Computed values

According to r²SCAN+rVV10 with HSE06 band edges, Pt₃Sn (111) in contact with Sr-terminated SrSnO₃ (010) has an electron barrier of 0.958 eV. According to r²SCAN with HSE06 band edges, a film of NiGa on Ge (001) (remark: this method failed a lab check: a barrier's change between two nitrides or other such compounds on Si or Ge) has an electron barrier of 0.604 eV and a hole barrier of 0.0485 eV. At the r²SCAN+rVV10 with HSE06 band edges level, Pm-3m VIr3(110) on Pnma GdScO3(100) (remark: this method failed a lab check: a barrier's change between two metals on one substrate; 4f levels left out) shows an electron barrier of 2.86 eV and a hole barrier of 3.42 eV. According to r²SCAN+rVV10 with HSE06 band edges, Ru (0001) in contact with Ca-terminated CaSnO₃ (010) has an electron barrier of 0.612 eV. At the r²SCAN with HSE06 band edges level, a film of Ta on InAlAs₂ (001) (remark: this method failed a lab check: a barrier's change between two contacts on one III–V crystal; this method failed a lab check: a barrier's change between two nitrides or other such compounds on Si or Ge) shows an electron barrier of 0.512 eV and a hole barrier of 0.848 eV. According to r²SCAN+rVV10 with HSE06 band edges, NaCl-type ThP (100) on a rhombohedral RbLuO₂ (0001) substrate (remark: this method failed a lab check: a barrier's change between two metals on one substrate) has an electron barrier of 4.41 eV and a hole barrier of 0.755 eV. At the r²SCAN+rVV10 with HSE06 band edges level, Ta (110) in contact with CaF₂ (111) shows an electron barrier of 3.18 eV. According to r²SCAN+rVV10 with HSE06 band edges, cubic CoGa (110) on a hexagonal MnTe (101̄2) substrate, fit 2 (remark: this method failed a lab check: a barrier's change between two metals on one substrate) has an electron barrier of 0.537 eV and a hole barrier of 0.528 eV. According to r²SCAN+rVV10 with HSE06 band edges, Fm-3m Pt(100) on P-3m1 Ag2BaS2(10-11), fit 2 (remark: this method failed a lab check: a barrier's change between two metals on one substrate) has an electron barrier of 0.402 eV and a hole barrier of 1.58 eV. According to r²SCAN+rVV10 with HSE06 band edges, tetragonal NbTe₄ (100) on a tetragonal ZnSnAs₂ (110) substrate (remark: this method failed a lab check: a barrier's change between two metals on one substrate) has an electron barrier of 0.392 eV and a hole barrier of 0.251 eV. According to r²SCAN+rVV10 with HSE06 band edges, face-centered cubic Pd (110) on a tetragonal Ga₂Te₅ (101) substrate (remark: this method failed a lab check: a barrier's change between two metals on one substrate) has an electron barrier of 0.888 eV and a hole barrier of 0.608 eV. At the r²SCAN+rVV10 with HSE06 band edges level, face-centered cubic Pt (100) on a tetragonal BaO₂ (110) substrate, fit 3 (remark: this method failed a lab check: a barrier's change between two metals on one substrate) shows an electron barrier of 1.13 eV and a hole barrier of 2.73 eV.